{"compound": "cubic (NH4)2SeBr6", "space_group": "No. 225", "method": "r2SCAN+rVV10", "V/N [Å³ per atom]": 16.5}
{"compound": "monoclinic Na2BiInS4", "space_group": "No. 10", "method": "r2SCAN shifted to the HSE06 gap + spin-orbit coupling", "computed E_onset − Eg [eV]": 0.51, "absorption threshold for vertical transitions at α = 10 μm⁻¹ [eV]": 2.69, "absorption coefficient at 589 nm from direct transitions [per μm]": 0.00, "ideal solar cell efficiency η (thickness L = 0.5 μm, direct absorption) [%]": 11.0}
{"compound": "trigonal RhIrPt", "space_group": "No. 156", "method": "r2SCAN", "mean Bader charge on rhodium atoms [e]": 0.13, "mean Bader charge on iridium atoms [e]": 0.01, "mean Bader charge on platinum atoms [e]": -0.14}
{"compound": "cubic BaSrPdAg", "space_group": "No. 216", "method": "r2SCAN", "σ_abs/V for a small spherical nanoparticle in water at λ = 400–700 nm [μm²/μm³]": 21, "σ_abs/V for a small spherical nanoparticle in water at λ = 700–1350 nm [μm²/μm³]": 10}
{"compound": "tetragonal YHf2Ga9", "space_group": "No. 123", "method": "r2SCAN", "CIELAB lightness L*": 83, "a* (CIELAB colour)": 0.00, "CIE b*": -2, "C* value in CIELAB color space": 2}
{"compound": "monoclinic KNbBr6", "space_group": "No. 15", "method": "r2SCAN+rVV10 shifted to the HSE06 gap", "index of refraction at 589 nm for light polarized 13° from the c-axis": 2.52, "b-axis refractive index at 589 nm": 2.57, "n(589 nm) at 17° from the a axis": 2.74}
{"compound": "orthorhombic Sc6MgMn2", "space_group": "No. 71", "method": "r2SCAN", "largest sphere-integrated spin magnetic moment [Bohr magnetons]": 3.42}
{"compound": "tetragonal FeAl2B2", "space_group": "No. 127", "method": "r2SCAN", "dNN(B–B) [Å]": 1.70, "first-neighbor distance r(Fe–B) [Å]": 2.23, "first-neighbor distance r(Al–B) [Å]": 2.24}
{"compound": "triclinic TbWO4Br", "space_group": "No. 2", "method": "r2SCAN", "remark": "4f levels left out", "convex hull distance ΔE_hull [meV per atom]": 0.0, "volumetric mass density [g/cm^3]": 6.42, "heat of formation with spin-orbit effects included [eV per atom]": -2.736}
{"compound": "triclinic K2CoCr4O14·2H2O", "space_group": "No. 2", "method": "r2SCAN+U", "magnetization [T]": 0.097}
{"compound": "trigonal TiGeMoO6", "space_group": "No. 163", "method": "r2SCAN+U shifted to the HSE06 gap", "refractive index extrapolated to infinite wavelength": 2.43, "optical permittivity ε_opt": 5.90, "real refractive index (589 nm)": 2.68, "Δn (long-wavelength limit)": 0.034, "birefringence (λ = 589 nm)": 0.144, "absorption threshold for vertical transitions at α = 1 μm⁻¹ [eV]": 1.89}
{"compound": "monoclinic Nb2Ni7", "space_group": "No. 12", "method": "r2SCAN", "remark": "metallic, and in good metals electrons carry most of the heat", "B/G": 2.57, "P-wave velocity VP [km s⁻¹]": 6.22, "shear-wave speed cs [km s⁻¹]": 3.15, "average sound velocity [km s⁻¹]": 3.53, "θD [K]": 460, "minimum lattice thermal conductivity κ_min [W m⁻¹ K⁻¹]": 1.3}
{"compound": "tetragonal InCrCl2F", "space_group": "No. 123", "method": "HSE06", "maximum absolute local magnetic moment on Cr (atomic-sphere integration) [Bohr magnetons]": 3.09}
{"compound": "orthorhombic YZrIn2", "space_group": "No. 65", "method": "r2SCAN", "mean Bader charge on yttrium atoms [e]": 1.30, "mean Bader charge on zirconium atoms [e]": 0.85, "mean Bader charge on indium atoms [e]": -1.08}
{"compound": "Rh3Cu5", "space_group": "R-3m", "method": "r2SCAN", "Vzz(Rh) [×10²¹ V/m²]": 4.30, "quadrupole asymmetry parameter for rhodium": 0.53}
{"compound": "monoclinic Sr2AgAu6Zn", "space_group": "No. 12", "method": "r2SCAN", "V/N [Å³ per atom]": 23.6}
{"compound": "tetragonal ScPt2In", "space_group": "No. 123", "method": "r2SCAN", "imaginary part of the interband dielectric function at 3 eV": 15, "imaginary part of the interband dielectric function at 5 eV": 9.4}
{"compound": "cubic SrAu4Te", "space_group": "No. 216", "method": "r2SCAN", "V/N [Å³ per atom]": 22.0}
{"compound": "NaSnVCl6", "space_group": "P-31c", "method": "r2SCAN+U+rVV10", "V/N [Å³ per atom]": 24.9}
{"compound": "rhombohedral Li2GdIO6", "space_group": "No. 148", "method": "r2SCAN", "V/N [Å³ per atom]": 11.8}
{"compound": "Rh3PtGe2", "space_group": "Pmc21", "method": "r2SCAN", "N(EF) including spin-orbit coupling [per eV per atom]": 0.65}
{"compound": "Ba2AgZnSn2", "space_group": "P-6m2", "method": "r2SCAN", "real part of the dielectric constant at a wavelength of 633 nm": -2.7, "imaginary part of the dielectric function at 633 nm": 15}
{"compound": "monoclinic Y2MnCrO6", "space_group": "No. 14", "method": "r2SCAN+U", "mean Bader charge on yttrium atoms [e]": 2.24, "mean Bader charge on manganese atoms [e]": 1.81, "mean Bader charge on chromium atoms [e]": 1.84, "mean Bader charge on oxygen atoms [e]": -1.36}
{"compound": "CaSc2S4", "space_group": "Cmcm", "method": "r2SCAN shifted to the HSE06 gap", "computed E_onset − Eg [eV]": 0.71, "absorption threshold for vertical transitions at α = 10 μm⁻¹ [eV]": 3.33, "absorption coefficient at 589 nm from direct transitions [per μm]": 0.00, "ideal solar cell efficiency η (thickness L = 0.5 μm, direct absorption) [%]": 9.1}
{"compound": "tetragonal Ni5Zn2GaB2", "space_group": "No. 127", "method": "r2SCAN", "imaginary part of the interband dielectric function at 0.5 eV": 81, "imaginary part of the interband dielectric function at 0.75 eV": 58, "imaginary part of the interband dielectric function at 1 eV": 52, "imaginary part of the interband dielectric function at 1.25 eV": 29, "imaginary part of the interband dielectric function at 1.5 eV": 19, "imaginary part of the interband dielectric function at 2 eV": 13}
{"compound": "trigonal RaMg2Sb2", "space_group": "No. 164", "method": "r2SCAN+rVV10", "mean Bader charge on radium atoms [e]": 1.35, "mean Bader charge on magnesium atoms [e]": 1.54, "mean Bader charge on antimony atoms [e]": -2.22}
{"compound": "monoclinic Ag7Zn2Ga3", "space_group": "No. 10", "method": "r2SCAN", "reflectivity at 450 nm [%]": 75, "reflectivity at 550 nm [%]": 78, "reflectivity at 633 nm [%]": 81, "reflectivity at 650 nm [%]": 82}
{"compound": "orthorhombic Ta4VB6", "space_group": "No. 65", "method": "r2SCAN", "remark": "metallic, and in good metals electrons carry most of the heat", "B/G": 1.32, "P-wave velocity VP [km s⁻¹]": 6.97, "shear-wave speed cs [km s⁻¹]": 4.28, "average sound velocity [km s⁻¹]": 4.72, "θD [K]": 645, "minimum lattice thermal conductivity κ_min [W m⁻¹ K⁻¹]": 1.8}
{"compound": "hexagonal Li2Ba2SbAs", "space_group": "No. 187", "method": "r2SCAN", "r2SCAN Eg w/o SOC [eV]": 1.13}
{"compound": "cubic K4Pa3SnO12", "space_group": "No. 229", "method": "r2SCAN", "density of states at the Fermi level [per eV per atom]": 0.71}
{"compound": "Zr2Pd2Cu2InAl", "space_group": "P-4m2", "method": "r2SCAN", "Vzz(Al) [×10²¹ V/m²]": 0.10, "quadrupole asymmetry parameter for aluminum": 0.00, "magnitude of the Al quadrupole coupling constant [MHz]": 0.365, "max. NQR freq. (Al) [MHz]": 0.109}
{"compound": "orthorhombic Ba2MnS3", "space_group": "No. 62", "method": "r2SCAN+rVV10", "b-axis electron effective mass [mₑ]": 0.49, "electron effective mass along a [mₑ]": 0.67, "effective mass of electrons along the crystallographic c axis [mₑ]": 0.83}